DFT results

r²SCAN predicts that an O atom (bonded to 3 Ga; 3.80 Å from the defect) at interstitial H (charge -1; as a hydroxyl; nearest metals Ga at 2.2 Å, Zn at 2.4 Å, Zn at 2.5 Å, Ga at 2.5 Å and Zn at 2.6 Å) in amorphous indium gallium zinc oxide with an atomic ratio of In:Ga:Zn = 1:2:1 (remark: not checked against measurements; a learned potential made the glass; metals trap two of the electrons, and in HSE06 such forms are almost never as stable as charge +1; includes a lasting rearrangement of the glass; without the cell's charged background, about 0.2 eV higher per unit of positive charge; with the core hole its sign may differ) has an initial-state O 1s core-level shift (CLS) from the mean O binding energy in the defect-free film of 0.22 eV and an initial-state O 1s core-level shift (CLS) from the same atom's binding energy in the pristine structure of 0.08 eV. r²SCAN predicts that an O atom (bonded to 1 Ga and 2 Zn; 3.41 Å from the defect) at interstitial H (charge +1; as a hydroxyl; nearest metals Zn at 2.4 Å, Zn at 2.4 Å, Zn at 2.7 Å, In at 2.8 Å and Ga at 2.9 Å) in low-density non-crystalline InGaZnO₄ (mass density 5.24 g/cm³) (remark: not checked against measurements; a learned potential made the glass; includes a lasting rearrangement of the glass; without the cell's charged background, about 0.2 eV higher per unit of positive charge; with the core hole its sign may differ) has an initial-state O 1s core-level shift (CLS) from the mean O binding energy in the defect-free film of -0.64 eV and an initial-state O 1s core-level shift (CLS) from the same atom's binding energy in the pristine structure of -0.28 eV. r²SCAN gives an O atom (bonded to 3 In and 1 Ga; 3.00 Å from the defect) at interstitial H (charge -1; as a hydroxyl; nearest metals In at 2.4 Å, Ga at 2.6 Å, In at 2.8 Å, Ga at 3.1 Å and Ga at 3.3 Å) in amorphous InGaO_x (In/Ga = 1/1) (remark: not checked against measurements; a learned potential made the glass; metals trap two of the electrons, and in HSE06 such forms are almost never as stable as charge +1; without the cell's charged background, about 0.2 eV higher per unit of positive charge; with the core hole its sign may differ) an initial-state O 1s core-level shift (CLS) from the mean O binding energy in the defect-free film of -0.01 eV and an initial-state O 1s core-level shift (CLS) from the same atom's binding energy in the pristine structure of 0.08 eV. r²SCAN gives an O atom (bonded to 3 Ga; 3.32 Å from the defect) at an O vacancy (charge 0; the missing O was bonded to 4 Ga; nearest metals Ga at 1.5 Å, Ga at 2.0 Å, Ga at 2.3 Å, Ga at 2.4 Å and Ga at 3.3 Å) in amorphous InGaO_x (In/Ga = 1/5) (remark: not checked against measurements; a learned potential made the glass; with the core hole its sign may differ) an initial-state O 1s core-level shift (CLS) from the mean O binding energy in the defect-free film of -0.11 eV and an initial-state O 1s core-level shift (CLS) from the same atom's binding energy in the pristine structure of -0.04 eV. r²SCAN predicts that an O atom (bonded to 2 In and 2 Ga; 2.82 Å from the defect) at an O vacancy with one H 3.5 Å away (charge -1; as H on metal; the missing O was bonded to 1 Ga and 3 Zn; the metals nearest to the vacant site are Zn at 1.5 Å, Ga at 1.7 Å, Zn at 2.0 Å, In at 3.3 Å and Ga at 3.5 Å) in amorphous indium gallium zinc oxide with an atomic ratio of In:Ga:Zn = 3:2:1 (remark: not checked against measurements; a learned potential made the glass; metals trap two of the electrons, and in HSE06 such forms are almost never as stable as charge +1; without the cell's charged background, about 0.2 eV higher per unit of positive charge; with the core hole its sign may differ) has an initial-state O 1s core-level shift (CLS) from the mean O binding energy in the defect-free film of 0.54 eV and an initial-state O 1s core-level shift (CLS) from the same atom's binding energy in the pristine structure of -0.04 eV. r²SCAN gives an O atom (neighbours Ga at 1.84 Å (which has 4 O), Ga at 1.90 Å (5 O), Ga at 1.98 Å (5 O); 2.42 Å from the defect) at an O vacancy with two H 3.5 and 4.1 Å away (charge 0; as two H on metals; the missing O was bonded to 1 In and 2 Ga; the metals nearest to the vacant site are Ga at 2.0 Å, In at 2.0 Å, Ga at 2.3 Å, In at 3.0 Å and In at 3.5 Å) in amorphous InGaO_x (In/Ga = 1/2) (remark: not checked against measurements; a learned potential made the glass; with the core hole its sign may differ) an initial-state O 1s core-level shift (CLS) from the mean O binding energy in the defect-free film of -0.53 eV and an initial-state O 1s core-level shift (CLS) from the same atom's binding energy in the pristine structure of -1.29 eV. r²SCAN predicts that an O atom (bonded to 4 In; 3.85 Å from the defect) at an O vacancy (charge +2; the missing O was bonded to 3 In; nearest metals In at 2.2 Å, In at 2.4 Å, In at 2.6 Å, In at 3.0 Å and In at 3.4 Å) in amorphous In₂O₃ (remark: not checked against measurements; a learned potential made the glass; without the cell's charged background, about 0.2 eV higher per unit of positive charge; with the core hole its sign may differ) has an initial-state O 1s core-level shift (CLS) from the mean O binding energy in the defect-free film of -0.27 eV and an initial-state O 1s core-level shift (CLS) from the same atom's binding energy in the pristine structure of -0.01 eV. r²SCAN gives an O atom (bonded to 4 Zn; 3.57 Å from the defect) at an O vacancy holding two H (charge 0; as two H on metals; the missing O was bonded to 3 In and 1 Zn; nearest metals Zn at 2.3 Å, In at 2.3 Å, In at 2.4 Å, In at 2.5 Å and In at 3.0 Å) in amorphous indium gallium zinc oxide with an atomic ratio of In:Ga:Zn = 1:3:6 (remark: not checked against measurements; a learned potential made the glass; with the core hole its sign may differ) an initial-state O 1s core-level shift (CLS) from the mean O binding energy in the defect-free film of 0.04 eV and an initial-state O 1s core-level shift (CLS) from the same atom's binding energy in the pristine structure of 0.21 eV. r²SCAN predicts that an O atom (neighbours Ga at 1.85 Å (which has 4 O), Ga at 1.87 Å (4 O), Zn at 1.89 Å (4 O); 3.71 Å from the defect) at an O vacancy (charge 0; the missing O was bonded to 2 Ga and 1 Zn; nearest metals Zn at 1.5 Å, Ga at 1.8 Å, Ga at 2.1 Å, Zn at 3.1 Å and Zn at 3.3 Å) in amorphous indium gallium zinc oxide with an atomic ratio of In:Ga:Zn = 1:1:2 (remark: not checked against measurements; a learned potential made the glass; includes a lasting rearrangement of the glass; with the core hole its sign may differ) has an initial-state O 1s core-level shift (CLS) from the mean O binding energy in the defect-free film of -0.10 eV and an initial-state O 1s core-level shift (CLS) from the same atom's binding energy in the pristine structure of -0.66 eV. r²SCAN gives an O atom (bonded to 3 In and 1 Ga; 2.84 Å from the defect) at an O vacancy holding two H (charge 0; as two H on metals; the missing O was bonded to 1 Ga and 3 Zn; nearest metals Zn at 1.9 Å, Zn at 2.0 Å, Zn at 2.5 Å, Ga at 3.2 Å and Zn at 3.3 Å) in amorphous In-Ga-Zn oxide (In:Ga:Zn = 2:1:3) (remark: not checked against measurements; a learned potential made the glass; with the core hole its sign may differ) an initial-state O 1s core-level shift (CLS) from the mean O binding energy in the defect-free film of 0.15 eV and an initial-state O 1s core-level shift (CLS) from the same atom's binding energy in the pristine structure of 0.00 eV. r²SCAN gives an O atom (bonded to 1 Ga and 2 Zn; to 2 Ga and 1 Zn without the defect; 3.77 Å from the defect) at interstitial H (charge -1; as a hydroxyl; nearest metals Zn at 2.2 Å, Zn at 2.4 Å, Zn at 2.4 Å, Zn at 2.5 Å and Zn at 2.6 Å) in amorphous GaZnO_x (Ga/Zn = 1/2) (remark: not checked against measurements; a learned potential made the glass; metals trap two of the electrons, and in HSE06 such forms are almost never as stable as charge +1; includes a lasting rearrangement of the glass; without the cell's charged background, about 0.2 eV higher per unit of positive charge; with the core hole its sign may differ) an initial-state O 1s core-level shift (CLS) from the mean O binding energy in the defect-free film of -0.74 eV and an initial-state O 1s core-level shift (CLS) from the same atom's binding energy in the pristine structure of -0.99 eV. r²SCAN gives an O atom (bonded to 2 In and 1 Ga; 3.52 Å from the defect) at an O vacancy (charge +2; the missing O was bonded to 2 Ga and 1 Zn; nearest metals Ga at 1.8 Å, Zn at 1.9 Å, Ga at 2.7 Å, Ga at 2.7 Å and Ga at 3.4 Å) in amorphous indium gallium zinc oxide with an atomic ratio of In:Ga:Zn = 2:1:1 (remark: not checked against measurements; a learned potential made the glass; without the cell's charged background, about 0.2 eV higher per unit of positive charge; with the core hole its sign may differ) an initial-state O 1s core-level shift (CLS) from the mean O binding energy in the defect-free film of -0.01 eV and an initial-state O 1s core-level shift (CLS) from the same atom's binding energy in the pristine structure of -0.03 eV. r²SCAN gives an O atom (bonded to 2 In and 2 Zn; 3.73 Å from the defect) at interstitial H (charge +1; as a hydroxyl; nearest metals Zn at 2.4 Å, In at 2.6 Å, In at 2.8 Å, In at 2.8 Å and In at 3.4 Å) in amorphous InZnO_x (In/Zn = 2/1) (remark: not checked against measurements; a learned potential made the glass; includes a lasting rearrangement of the glass; without the cell's charged background, about 0.2 eV higher per unit of positive charge; with the core hole its sign may differ) an initial-state O 1s core-level shift (CLS) from the mean O binding energy in the defect-free film of -0.07 eV and an initial-state O 1s core-level shift (CLS) from the same atom's binding energy in the pristine structure of -0.08 eV. r²SCAN predicts that an O atom (bonded to 3 Ga; 3.08 Å from the defect) (the lower in shift of 2 such) at an O vacancy holding one H (charge +1; as H on metal; the missing O was bonded to 3 Ga; nearest metals Ga at 1.6 Å, Ga at 2.8 Å, Ga at 3.0 Å, Ga at 3.1 Å and Ga at 3.3 Å) in amorphous Ga₂O₃ (remark: not checked against measurements; a learned potential made the glass; without the cell's charged background, about 0.2 eV higher per unit of positive charge; with the core hole its sign may differ) has an initial-state O 1s core-level shift (CLS) from the mean O binding energy in the defect-free film of 0.20 eV and an initial-state O 1s core-level shift (CLS) from the same atom's binding energy in the pristine structure of 0.12 eV. r²SCAN gives an O atom (bonded to 1 In and 3 Zn; 3.08 Å from the defect) at an O vacancy (charge +2; the missing O was bonded to 1 In and 3 Zn; nearest metals Zn at 2.4 Å, In at 2.4 Å, Zn at 2.5 Å, Zn at 2.7 Å and Zn at 2.9 Å) in amorphous InZnO_x (In/Zn = 1/3) (remark: not checked against measurements; a learned potential made the glass; without the cell's charged background, about 0.2 eV higher per unit of positive charge; with the core hole its sign may differ) an initial-state O 1s core-level shift (CLS) from the mean O binding energy in the defect-free film of 0.76 eV and an initial-state O 1s core-level shift (CLS) from the same atom's binding energy in the pristine structure of 0.31 eV. r²SCAN predicts that an O atom (bonded to 3 In; 2.86 Å from the defect) at an O vacancy (charge +2; the missing O was bonded to 3 In and 1 Ga; nearest metals In at 2.4 Å, In at 2.5 Å, Ga at 2.6 Å, In at 2.8 Å and Zn at 3.4 Å) in amorphous In-Ga-Zn oxide (In:Ga:Zn = 5:1:6) (remark: not checked against measurements; a learned potential made the glass; without the cell's charged background, about 0.2 eV higher per unit of positive charge; with the core hole its sign may differ) has an initial-state O 1s core-level shift (CLS) from the mean O binding energy in the defect-free film of 0.11 eV and an initial-state O 1s core-level shift (CLS) from the same atom's binding energy in the pristine structure of 0.41 eV. r²SCAN gives an O atom (bonded to 3 Ga; 2.37 Å from the defect) at interstitial H (charge -1; as a hydroxyl; nearest metals Zn at 2.2 Å, Zn at 2.5 Å, Ga at 2.5 Å, Ga at 2.7 Å and Ga at 2.7 Å) in amorphous GaZnO_x (Ga/Zn = 2/1) (remark: not checked against measurements; a learned potential made the glass; the structure isn't a minimum in HSE06; metals trap two of the electrons; includes a lasting rearrangement of the glass; without the cell's charged background, about 0.2 eV higher per unit of positive charge; with the core hole its sign may differ) an initial-state O 1s core-level shift (CLS) from the mean O binding energy in the defect-free film of -0.04 eV and an initial-state O 1s core-level shift (CLS) from the same atom's binding energy in the pristine structure of -0.14 eV. r²SCAN gives an O atom (bonded to 3 Ga; 3.44 Å from the defect) at interstitial H (charge -1; as H on metal; nearest metals Zn at 1.7 Å, Zn at 1.7 Å, Ga at 2.6 Å, Ga at 3.1 Å and In at 3.3 Å) in amorphous indium gallium zinc oxide with an atomic ratio of In:Ga:Zn = 1:4:1 (remark: not checked against measurements; a learned potential made the glass; usually not the lowest form at this charge; without the cell's charged background, about 0.2 eV higher per unit of positive charge; with the core hole its sign may differ) an initial-state O 1s core-level shift (CLS) from the mean O binding energy in the defect-free film of 0.55 eV and an initial-state O 1s core-level shift (CLS) from the same atom's binding energy in the pristine structure of 0.06 eV. r²SCAN gives an O atom (bonded to 4 In; 2.41 Å from the defect) at interstitial H (charge +1; as a hydroxyl; nearest metals Ga at 2.2 Å, Ga at 2.5 Å, In at 2.7 Å, In at 2.8 Å and Ga at 2.8 Å) in amorphous InGaO_x (In/Ga = 2/1) (remark: not checked against measurements; a learned potential made the glass; without the cell's charged background, about 0.2 eV higher per unit of positive charge; with the core hole its sign may differ) an initial-state O 1s core-level shift (CLS) from the mean O binding energy in the defect-free film of 0.21 eV and an initial-state O 1s core-level shift (CLS) from the same atom's binding energy in the pristine structure of 0.04 eV. r²SCAN gives an O atom (bonded to 2 In and 2 Zn; 3.04 Å from the defect) at an O vacancy (charge +2; the missing O was bonded to 2 In and 1 Zn; nearest metals Zn at 2.2 Å, In at 2.6 Å, In at 2.6 Å, Zn at 2.9 Å and In at 3.1 Å) in amorphous indium gallium zinc oxide with an atomic ratio of In:Ga:Zn = 3:1:2 (remark: not checked against measurements; a learned potential made the glass; without the cell's charged background, about 0.2 eV higher per unit of positive charge; with the core hole its sign may differ) an initial-state O 1s core-level shift (CLS) from the mean O binding energy in the defect-free film of 0.23 eV and an initial-state O 1s core-level shift (CLS) from the same atom's binding energy in the pristine structure of 0.54 eV. r²SCAN predicts that an O atom (bonded to 4 In; 3.49 Å from the defect) at an O vacancy holding one H (charge +1; as H on metal; the missing O was bonded to 3 In and 1 Zn; nearest metals In at 2.1 Å, In at 2.2 Å, In at 2.6 Å, Zn at 3.3 Å and In at 3.4 Å) in amorphous In-Zn oxide (In:Zn = 5:1) (remark: not checked against measurements; a learned potential made the glass; without the cell's charged background, about 0.2 eV higher per unit of positive charge; with the core hole its sign may differ) has an initial-state O 1s core-level shift (CLS) from the mean O binding energy in the defect-free film of -0.23 eV and an initial-state O 1s core-level shift (CLS) from the same atom's binding energy in the pristine structure of -0.12 eV. r²SCAN gives an O atom (bonded to 3 In and 1 Ga; 2.55 Å from the defect) at interstitial H (charge -1; as H on metal; nearest metals In at 1.8 Å, In at 2.1 Å, In at 2.3 Å, In at 2.8 Å and In at 3.5 Å) in amorphous InGaO_x (In/Ga = 3/1) (remark: not checked against measurements; a learned potential made the glass; usually not the lowest form at this charge; without the cell's charged background, about 0.2 eV higher per unit of positive charge; with the core hole its sign may differ) an initial-state O 1s core-level shift (CLS) from the mean O binding energy in the defect-free film of 0.04 eV and an initial-state O 1s core-level shift (CLS) from the same atom's binding energy in the pristine structure of -0.14 eV. r²SCAN predicts that an O atom (bonded to 2 In and 1 Ga; 2.58 Å from the defect) at an O vacancy holding two H (charge 0; as two H on metals; the missing O was bonded to 1 In, 2 Ga and 1 Zn; nearest metals Ga at 2.0 Å, Ga at 2.2 Å, In at 2.3 Å, Zn at 2.8 Å and Ga at 3.4 Å) in amorphous indium gallium zinc oxide with an atomic ratio of In:Ga:Zn = 2:3:1 (remark: not checked against measurements; a learned potential made the glass; with the core hole its sign may differ) has an initial-state O 1s core-level shift (CLS) from the mean O binding energy in the defect-free film of -0.22 eV and an initial-state O 1s core-level shift (CLS) from the same atom's binding energy in the pristine structure of 0.24 eV. r²SCAN predicts that an O atom (bonded to 2 In and 1 Zn; 3.76 Å from the defect) at an O vacancy (charge 0; the missing O was bonded to 2 In and 1 Ga; nearest metals Ga at 1.5 Å, In at 1.6 Å, In at 2.3 Å, In at 3.2 Å and In at 3.5 Å) in amorphous indium gallium zinc oxide with an atomic ratio of In:Ga:Zn = 10:1:1 (remark: not checked against measurements; a learned potential made the glass; with the core hole its sign may differ) has an initial-state O 1s core-level shift (CLS) from the mean O binding energy in the defect-free film of -0.59 eV and an initial-state O 1s core-level shift (CLS) from the same atom's binding energy in the pristine structure of 0.07 eV. r²SCAN gives an O atom (bonded to 4 Zn; 3.18 Å from the defect) at interstitial H (charge +1; as a hydroxyl; nearest metals Zn at 2.3 Å, Zn at 2.5 Å, Zn at 2.5 Å, Zn at 2.6 Å and Zn at 2.7 Å) in amorphous GaZnO_x (Ga/Zn = 1/5) (remark: not checked against measurements; a learned potential made the glass; without the cell's charged background, about 0.2 eV higher per unit of positive charge; with the core hole its sign may differ) an initial-state O 1s core-level shift (CLS) from the mean O binding energy in the defect-free film of 0.37 eV and an initial-state O 1s core-level shift (CLS) from the same atom's binding energy in the pristine structure of 0.12 eV. r²SCAN predicts that an O atom (bonded to 2 In and 1 Ga; 2.51 Å from the defect) at an O vacancy with one H 3.6 Å away (charge -1; as H on metal; the missing O was bonded to 3 In; the metals nearest to the vacant site are Ga at 1.7 Å, In at 1.7 Å, In at 2.3 Å, In at 3.1 Å and In at 3.1 Å) in amorphous indium gallium zinc oxide with an atomic ratio of In:Ga:Zn = 3:1:1 (remark: not checked against measurements; a learned potential made the glass; it may ionize in a larger cell; metals trap two of the electrons, and in HSE06 such forms are almost never as stable as charge +1; without the cell's charged background, about 0.2 eV higher per unit of positive charge; with the core hole its sign may differ) has an initial-state O 1s core-level shift (CLS) from the mean O binding energy in the defect-free film of -0.12 eV and an initial-state O 1s core-level shift (CLS) from the same atom's binding energy in the pristine structure of 0.06 eV. r²SCAN gives an O atom (bonded to 2 Ga and 1 Zn; 2.47 Å from the defect) at an O vacancy holding one H (charge -1; as H on metal; the missing O was bonded to 2 Ga and 1 Zn; nearest metals Ga at 1.6 Å, Ga at 1.6 Å, Zn at 2.3 Å, Ga at 2.9 Å and Ga at 3.1 Å) in amorphous Ga-Zn oxide (Ga:Zn = 5:1) (remark: not checked against measurements; a learned potential made the glass; metals trap two of the electrons; without the cell's charged background, about 0.2 eV higher per unit of positive charge; with the core hole its sign may differ) an initial-state O 1s core-level shift (CLS) from the mean O binding energy in the defect-free film of 0.28 eV and an initial-state O 1s core-level shift (CLS) from the same atom's binding energy in the pristine structure of 0.34 eV. r²SCAN gives an O atom (bonded to 3 In and 1 Zn; 2.51 Å from the defect) at an O vacancy holding two H (charge 0; as two H on metals; the missing O was bonded to 1 In, 1 Ga and 2 Zn; nearest metals Ga at 1.6 Å, Zn at 1.9 Å, In at 2.5 Å, Zn at 2.7 Å and Zn at 3.4 Å) in amorphous indium gallium zinc oxide with an atomic ratio of In:Ga:Zn = 4:2:3 (remark: not checked against measurements; a learned potential made the glass; with the core hole its sign may differ) an initial-state O 1s core-level shift (CLS) from the mean O binding energy in the defect-free film of 0.38 eV and an initial-state O 1s core-level shift (CLS) from the same atom's binding energy in the pristine structure of -0.13 eV. r²SCAN predicts that an O atom (bonded to 3 In and 1 Zn; 2.95 Å from the defect) at an O vacancy holding two H (charge +2; as one H on metal and a hydroxyl; the missing O was bonded to 2 In and 2 Zn; nearest metals Zn at 1.8 Å, In at 2.4 Å, In at 2.4 Å, Zn at 2.8 Å and Zn at 3.6 Å) in amorphous In-Zn oxide (In:Zn = 1:5) (remark: not checked against measurements; a learned potential made the glass; without the cell's charged background, about 0.2 eV higher per unit of positive charge; with the core hole its sign may differ) has an initial-state O 1s core-level shift (CLS) from the mean O binding energy in the defect-free film of 0.41 eV and an initial-state O 1s core-level shift (CLS) from the same atom's binding energy in the pristine structure of 0.08 eV.